Simulation summary

chalcopyrite copper indium sulfide, zirconium replacing copper, 1 in 8
functional: WC
total magnetic moment per cell: 1.061 μ_B
largest single-site spin moment (m_max): 0.615 μ_B

CrO2F2 [P21/c], V substituting for Cr, 1 in 8
functional: rVV10
total magnetic moment per cell: 1 μ_B
largest single-site spin moment (m_max): 0.487 μ_B

natisite-type Na₂TiGeO₅, neutral titanium vacancy, 36-atom cell
functional: DFT (PBEsol)
total magnetic moment per cell: 4 μ_B
largest single-site spin moment (m_max): 1.220 μ_B

Mo2 S7 Te1 Ti2 [P3m1, No. 156], neutral molybdenum antisite on the titanium site (6-fold site), 36-atom cell
functional: DFT-LDA
remark: doubtful
total magnetic moment per cell: 1.015 μ_B

MgB4 [Pnma], Cr substituting for Mg, 1 in 8
functional: TASK
remark: doubtful: the moment doesn't fit the electron count, so bands are partly filled on this k-mesh
total magnetic moment per cell: 4.224 μ_B
largest single-site spin moment (m_max): 3.956 μ_B

Al3 N6 Sc2 Y1 [P3̄m1, No. 164], cadmium replacing scandium, 1 in 8
functional: revPBE0
remark: doubtful
total magnetic moment per cell: 0.500 μ_B
largest single-site spin moment (m_max): 0.087 μ_B

As1 Sb1 U1 [P4/nmm, No. 129], neutral antimony vacancy, 24-atom cell
functional: DFT (PBEsol)
remark: doubtful
total magnetic moment per cell: 0.000 μ_B

Cd2 Cl6 Mg1, neutral chlorine vacancy (next to 3 Cd) in a sheet, 27-atom cell
functional: MS1
total magnetic moment per cell: 1 μ_B
largest single-site spin moment (m_max): 0.126 μ_B